{"compound": "thermal ALD of Mo on Mo(111) using Mo(N(CH3)2)4 and CH3OH", "system": "doses: 10 Pa for 2 s then 100 Pa for 10 s, with 5 s purges", "method": "a mean-field microkinetic model on RPBE//rev-vdW-DF2 (worse than guessing on published processes)", "remark": "this model missed its lab check; the model has no sink for the precursor's carbon, so any that stays limits growth; saturation is unsure, as dense layers rebuild the surface; no growth of Mo, with solid Mo2C favoured; that may be false, as this functional puts deposition too far uphill", "net Mo growth per cycle (300 °C) [atoms/nm²]": 0.00, "net Mo growth per cycle (400 °C) [atoms/nm²]": 0.00}
{"compound": "three-pulse thermal ALD process for Mo5Si3 with MoO2Cl2 first, SiH4 second and H2 third on Si-terminated Mo5Si3(110)", "system": "doses: 10 Pa for 2 s then 100 Pa for 10 s then 100 Pa for 10 s, with 5 s purges", "method": "a mean-field microkinetic model on optB88-vdW//rev-vdW-DF2 (worse than guessing on published processes)", "remark": "this model missed its lab check; some by-products' volatility is assumed; saturation is unsure, as dense layers rebuild the surface; no growth of Mo5Si3, with solid SiO2 favoured; that may be false, as this functional puts deposition too far uphill", "net Mo growth per cycle (100 °C) [atoms/nm²]": 0.00, "net Si growth per cycle (100 °C) [atoms/nm²]": 0.00, "net Mo growth per cycle (200 °C) [atoms/nm²]": 0.00, "net Si growth per cycle (200 °C) [atoms/nm²]": 0.00, "net Mo growth per cycle (300 °C) [atoms/nm²]": 0.00, "net Si growth per cycle (300 °C) [atoms/nm²]": 0.00}
{"compound": "MoSi2 deposited by thermal ALD (MoO2Cl2 pulse, then SiH3N(CH3)2 pulse) on Mo/Si-terminated tetragonal MoSi2(110)", "system": "doses: 10 Pa for 2 s then 100 Pa for 10 s, with 5 s purges", "method": "a mean-field microkinetic model on rev-vdW-DF2 (worse than guessing on published processes)", "remark": "this model missed its lab check; some by-products' volatility is assumed; no growth of MoSi2, with solid C favoured; that may be false, as this functional puts deposition too far uphill", "net Mo growth per cycle (200 °C) [atoms/nm²]": 0.026, "net Si growth per cycle (200 °C) [atoms/nm²]": 0.051}